{"compound": "InGaZnO4", "space_group": "P2/m", "system": "N on O's site, Ga and Zn ordered in rows, charge +4, C1 symmetry", "method": "r2SCAN meta-GGA", "remark": "further local modes may be missing", "mean distance from N to 2 O neighbours (for the defect's N) [Å]": 1.364, "net spin moment [μB]": 1}
{"compound": "monoclinic HfO2", "system": "defect pair of N in an interstitial position and a Nb atom occupying a Hf lattice site, defect charge +2, C1 point symmetry", "method": "PBEsol at r²SCAN's lattice", "mean distance from N to 2 O neighbours (for the defect's N) [Å]": 1.456}